First-principles data

The reaction Si-H + H2O → Si-OH + H2 of one molecule with one Si-H bond in hydrogenated amorphous SiCN with 21 atomic percent hydrogen (simulated as Si46N32C26H28) (for one reaction site picked to give a low-energy transition state, where H bonded to 1 Si is displaced from Si bonded to 1 H, 1 N and 2 C, breaking a 1.49 Å bond) was studied in r2SCAN+rVV10 (remark: the glass is a bond-switching model; other bonds change too; this glass's gap and easiest reactions may be those of defects), where its zero-point correction to the transition-state energy (relative to the free gas and the empty glass) equals 0.06 eV.

The reaction [C5H7O2]* + MoO2Cl2 → Cl* + [C5H7O2]MoO2Cl* at a full inhibitor layer of acetylacetone (enol) (bound by Hacac + OH* → C5H7O2* + H2O; 3.0 per nm²) on hydroxylated monoclinic ZrO2(-111), with 4.5 bridging OH per nm² (1.33 nm² cell) was studied in r2SCAN+rVV10 (remark: not checked against measurements; an unconfirmed saddle), where its transition-state energy (relative to the separated reactants) equals 0.14 eV and its activation barrier (from the adsorbed state) equals 1.01 eV.

Sc-doped wurtzite AlN with Sc on 41.7% of cation sites ((0001) film, ε_xx = ε_yy = -2%, single SQS cell (Al28Sc20N48)) was studied in r2SCAN+rVV10, where its volume per cation site equals 23.31 Å³, its c/a ratio equals 1.580, its mean internal parameter u equals 0.3875 and its mean in-plane stress (positive if tensile) equals -5.2 GPa.

The reaction RuCpEt(CO)2 → RuC9H10O2* (in which the surface's Si-N bond parts; RuCpEt(CO)2 = dicarbonyl(cyclopentadienyl)(ethyl)ruthenium) on amorphous Si3N4 with 4.3×10¹⁴ cm⁻² NH2 and 4.3×10¹⁴ cm⁻² NH (1.16 nm² surface unit cell, gas-phase pressure of 10 Pa) was studied in transition-state theory on r2SCAN+rVV10 (remark: this method missed its lab check on sticking probabilities; its edge-sharing tetrahedra may be unusually reactive; one patch of a glass that a learned potential made; the slab has a lower form), where its Arrhenius activation energy of the reaction from the adsorbed state (250 °C) equals 1.15 eV, its log10 of the prefactor of the reaction from the adsorbed state in s⁻¹ (250 °C) equals 11.1, its log10 of the rate constant of the reaction from the adsorbed state in s⁻¹ (250 °C) equals 0.0, its log10 of the reverse rate constant in s⁻¹ (250 °C) equals 0.9 and its log10 of the forward rate per site in s⁻¹, ignoring the reverse reaction (250 °C) equals -6.7.

gaseous SiFClI2 (name: chlorofluorodiiodosilane) was studied in r2SCAN-D4//ωB97X-D3(BJ) (remark: this method's mean absolute error is over its lab check's limit), where its vertical ionization energy equals 9.46 eV.

Within r2SCAN+rVV10, a gain peak (mostly the antisymmetric Si-H stretch of SiH3 bonded to Si) in the infrared difference spectrum (after less before, reacting groups only, field normal to the surface, 20 cm-1 line width) of the step Si2H6(g) → Si2H5* + H* (at an adatom and the nearest rest atom (bare Si and bare Si)) on clean Si(111)-2×2 with adatoms (1.5 nm² surface cell) (remark: the product may have lower forms) is found to have a harmonic wavenumber of 2209 cm-1.

Within r²SCAN, B2 ScCu (space group Pm-3m) (remark: not checked against measurements) is found to have a squared Drude plasma energy of 30.7 eV².

The reaction O-H* + Hf(NEtMe)4 → O-Hf(NEtMe)3* + HNEtMe (Hf(NEtMe)4 = tetrakis(ethylmethylamido)hafnium) at a full inhibitor layer of bis(dimethylamino)dimethylsilane (bound by SiMe2(NMe2)2 + H* → SiC4H12N* + C2H7N; 2.1 per nm²) on amorphous SiO2 with 4.1 OH per nm² (1.45 nm² cell) was studied in rev-vdW-DF2//r2SCAN+rVV10 (remark: not checked against measurements; one patch of a glass that a learned potential made; the slab has a lower form), where its reaction energy (from the separated reactants to the adsorbed products) equals -0.52 eV and its reaction energy (from the separated reactants to the separated products) equals -0.56 eV.

the homogeneous gas-phase protolytic reaction between Rh(CH2CHCH2)3 and HCOOH producing Rh(CH2CHCH2)2(HCOO) and CH3CHCH2 was studied in r2SCAN-D4//ωB97X-D3(BJ) (remark: the same calculation in ωB97M-V missed its lab check on activation energies; part of the path wasn't followed, so the barrier may be higher), where its activation enthalpy at 298 K (from separated reactants, singlet path) equals 39.4 kJ/mol.

the yttrium copper germanide YCu2Ge2 (space group I4/mmm) (r2SCAN lattice parameters and atomic positions) was studied in LAK + Boltzmann transport with a constant mean free path (remark: not checked against measurements), where its transverse orbital magnetoresistance Δρ/ρ (averaged over three axes, with field times mean free path at 100 T nm) equals 0.87 %, its transverse orbital magnetoresistance Δρ/ρ (averaged over three axes, with field times mean free path at 1000 T nm) equals 24 %, its longitudinal orbital magnetoresistance Δρ/ρ (averaged over three axes, with field times mean free path at 100 T nm) equals 0.60 % and its longitudinal orbital magnetoresistance Δρ/ρ (averaged over three axes, with field times mean free path at 1000 T nm) equals 15 %.

Within GGA-PBEsol, perovskite SrTiO3:Sc,F (1 Sc_Ti + 1 F_O per 4 f.u.) (stress-free P1 cell, most stable ordering found, pseudocubic frame with a ≤ b ≤ c, single-domain state at 0 K, strain held fixed) (remark: the same calculation in r2SCAN+rVV10 missed its lab check; a very soft mode makes the permittivity uncertain along one axis; functionals disagree on how polar it is; the cell is polar, so this may be a frozen ferroelectric's response; omits the quantum motion that keeps real SrTiO3 non-polar) is found to have a lowest principal static permittivity of 68.2, a middle principal static permittivity of 75.6 and a highest principal static permittivity of 152.

Within HSE, the C(O)–H(i) center in baddeleyite-type HfO2 (3-fold Hf-coordinated O site, mean distance 2.08 Å, total magnetic moment 0 μB for q = +3 and 1 μB for q = +2, metastable configuration for q = +2) (remark: it has rearranged away from the named sites; one charge is never the lowest (negative U); from an extrapolated curve; such barriers missed their lab check, and real ones can be far lower) is found to have a classical capture barrier from the configuration-coordinate curves (electron capture at charge +3) of 0.00 eV and a Marcus capture barrier (electron capture at charge +3) of 0.00 eV.

Within GGA-PBEsol, O-deficient, In-doped monoclinic ZrO2 (P21/c), 6.25% of cation sites holding In and 1.56% of O sites empty for charge neutrality (in-plane lattice fixed to the polar phase's (111) plane at +2% biaxial strain, most stable orientation of this phase, one Zr30In2O63 special quasirandom structure) (remark: not checked against measurements) is found to have a shortest edge of the pseudocubic cell of 4.970 Å, a middle edge of the pseudocubic cell of 5.136 Å and a longest edge of the pseudocubic cell of 5.331 Å.

Within PW6B95-D3(BJ)//ωB97X-D3(BJ), the product-side complex on the gas-phase silylation pathway from ZrCl4 + SiHCl3 to Zr(SiCl3)Cl3 + HCl (total electron spin 0) (remark: not checked against measurements) is found to have an enthalpy at 298 K relative to the separated reactants of 148.7 kJ/mol.

Within ωB97X-D3(BJ), gaseous RhH(PF3)2 (name: hydridobis(trifluorophosphine)rhodium) is found to have a Hirshfeld charge on the Rh atom of 0.06 e, a Hirshfeld charge on the H atom of -0.04 e and a Hirshfeld charge on each trifluorophosphine ligand of -0.01 e.

Within harmonic transition-state theory on optB88-vdW//rev-vdW-DF2, the reaction Mo((CH3)3CN)2(N(CH3)2)2* → Mo((CH3)3CN)(N(CH3)2)2* + (CH3)3CN* on Mo(110) precovered with 9.1 O per nm² (1.75 nm² cell) (remark: the same calculation in rev-vdW-DF2 missed its lab check on clean surfaces' barriers; the layer rearranges into a higher form than its reference, and a lower one may exist) is found to have a log10 of the forward rate constant in s⁻¹ (200 °C) of 9.1, a log10 of the forward rate constant in s⁻¹ (300 °C) of 9.8 and a log10 of the forward rate constant in s⁻¹ (400 °C) of 10.3.

Within LDA, La,Ta-codoped polar orthorhombic HfO2 (Pca2₁) with 12.5% La and 12.5% Ta on the cation sites (at zero stress, single quasirandom Hf24La4Ta4O64 supercell without domain walls, tensor axes: 1 long axis, 3 along P (P = 0 in fluorite)) (remark: not checked against measurements) is found to have an elastic constant C11 of 340 GPa, an elastic constant C22 of 382 GPa, an elastic constant C33 of 326 GPa, an elastic constant C23 of 136 GPa, an elastic constant C13 of 108 GPa and an elastic constant C12 of 153 GPa.

Within rev-vdW-DF2, the reaction Ta(N(CH3)2)3(NH2)* + H* → Ta(N(CH3)2)2(NH2)* + HN(CH3)2* on N-terminated ε-TaN(10-11) (remark: this method puts whole depositions too far uphill) is found to have a reaction energy (each species adsorbed separately) of 0.38 eV.

aqueous Si-C hydrolysis of low-k OSG (cluster model Si(OH)2F-CH3) (pure water, 3 explicit water molecules added, associative alternative to the lowest pathway identified) was studied in LC-ωPBE-D3(BJ)/SMD//B3LYP-D4 (remark: this method missed its lab check), where its Gibbs energy barrier at 25 °C (largest rise from the reactants or any minimum reached first) equals 183.9 kJ/mol.

the gas-phase dissociative electron attachment e⁻ + tBuNHNH2 → (CH3)2CNHNH2 + CH3⁻ (parent molecule: tert-butylhydrazine) was studied in CCSD(T)//ωB97X-D3(BJ) (remark: not checked against measurements), where its thermochemical threshold energy at 0 K equals 3.43 eV.

gaseous SnHEt3 (name: triethylhydridotin) was studied in ωB97M-V//ωB97X-D3(BJ), where its C 2p share of the orbital emptied by vertical ionization equals 64 %, its Sn 5p share of the orbital emptied by vertical ionization equals 18 %, its H 1s share of the orbital emptied by vertical ionization equals 13 % and its root-mean-square radius of the orbital emptied by vertical ionization equals 2.2 Å.

Within GGA-PBEsol, Sr and Si co-doped wurtzite GaN (4.17% and 4.17% of cation sites, respectively) (fully relaxed, single Ga44Sr2Si2N48 SQS) (remark: not checked against measurements) is found to have a longitudinal sound speed along c at open circuit of 7.75 km/s.

Nb(CH3)3Cl2 surface species on a NbSi2(10-12) slab with silicon termination was studied in r2SCAN+rVV10//rev-vdW-DF2 (remark: the same calculation in rev-vdW-DF2 missed its lab check on binding energies), where its harmonic free energy of adsorption at 10 Pa (200 °C) equals 0.06 eV, its harmonic free energy of adsorption at 10 Pa (300 °C) equals 0.42 eV and its harmonic free energy of adsorption at 10 Pa (400 °C) equals 0.77 eV.

Within rev-vdW-DF2//r2SCAN+rVV10, the reaction ZrCl* + F* + HCl(g) → ZrCl2* + HF(g) at a top Zr atom (originally bonded to 6 F) on non-crystalline ZrF4 (1.39 nm² supercell) (remark: not checked against measurements; a state may be metastable; one site of one small amorphous model) is found to have a reaction energy of the ligand's uptake of 0.57 eV.